Calculated properties

1. Be1 Li2 O2 (I-42d, #122): r2SCAN formation enthalpy -2.4 eV/atom
2. Au6 Hf1 Y1(120) surface (P21/m, #11): the study of adsorption in HSE06 (starting from r2SCAN's structures) HSE06 ΔE_ads(O) -0.76 eV
3. Ba8 Cu12 O25 Y4 (Pmmm, #47): r2SCAN DOS at E_F 0.20 per eV per atom
4. ZrRu3Al2 (P-3m1), (11-20) surface: r2SCAN (remark: on (11−20), with the saddle 0.31 eV below the gas) ΔE‡_diss from N2(g) (r²SCAN) 0.00 eV
5. Mg2Zn (Ibam), (100) surface: r2SCAN E_vac − E_F 3.6 eV
6. Ni2Zn3Si (Fd-3m), (100) surface: RPBE energy of carbon adsorption with the revised Perdew–Burke–Ernzerhof (RPBE) functional 3.17 eV, energy of oxygen adsorption with the revised Perdew–Burke–Ernzerhof (RPBE) functional 0.17 eV, DFT-RPBE ΔΔE_ads(C − O) 3.00 eV
7. Al2 Sn1 Te1 (I-42d, #122): r2SCAN+rVV10 compression modulus 48 GPa
8. Cd1 P16 Zn7 (C2, #5): HSE06 theoretical band-gap energy (incl. SOC) 2.04 eV
9. Ga1 Mo2 N1(10-11) surface (P63/mmc, #194): PBEsol specific surface energy 1.5 J/m2
10. Cs2HgCd2Te4 (Ibam), (112) surface: r2SCAN+rVV10 specific surface energy 0.3 J/m2
11. CoIr2 (Immm): r2SCAN ρ_calc 18.64 g cm⁻³, energy relative to the most stable decomposition products 47 meV per atom, cohesive energy of the solid 6.28 eV/atom, DOS at E_F 1.11 per eV per atom
12. As1 Cs1 P2 Th2 (P-3m1, #164): r2SCAN+rVV10 ρ_calc 6.48 g cm⁻³, energy relative to the most stable decomposition products 34 meV per atom, cohesive energy of the solid 5.26 eV/atom
13. La1 O8 Ru1 Sr3 Zn1 (Amm2, #38): HSE06 theoretical lowest direct bandgap 2.59 eV, theoretical band-gap energy (incl. SOC) 2.56 eV
14. Bi2 F4 O1 (C2/c, #15): r2SCAN+rVV10 magnetic moment per atom 0.0 μB per atom
15. Cd3 I5 (P3m1, #156): HSE06 theoretical bandgap 2.6 eV
16. H1 In1 O5 Se1 (P21/c, #14): HSE06+D3 theoretical lowest direct bandgap 4.61 eV, theoretical band-gap energy (incl. SOC) 4.55 eV, ρ_calc 4.52 g cm⁻³, energy relative to the most stable decomposition products 7 meV per atom
17. Ag1 F8 In1 Zr1(100) surface (C2/c, #15): r2SCAN IP 7.7 eV
18. C2 W1 Y1(001) surface (Pnma, #62): r2SCAN specific surface energy 1.8 J/m2
19. Be2 Hf1 Te2 Zr1 (P21/m, #11): r2SCAN+rVV10 compression modulus 52 GPa
20. Zr4TaMoC2N2 (Pmma), (001) surface: r2SCAN E_vac − E_F 2.4 eV
21. Pb16PdZr4Ti11O48 (Fmm2): r2SCANh theoretical bandgap 2.3 eV
22. B2 Co3 Mg1 (P6/mmm, #191): r2SCAN ρ_calc 6.22 g cm⁻³, energy relative to the most stable decomposition products 24 meV per atom, cohesive energy of the solid 4.89 eV/atom, DOS at E_F 0.26 per eV per atom
23. Al1 La1 Li2 O4 (I-42m, #121): r2SCAN+U ΔSCF, scaled to measurement estimated lowest 4f→5d absorption energy of Ce³⁺ 3.37 eV
24. Ca2 Ni5 O12 (P-1, #2): r2SCAN+U formation enthalpy -1.3 eV/atom